GaAl3N2Sb2 (space group No. 35) was studied in LDA, where its enthalpy of formation equals -0.47 eV per atom.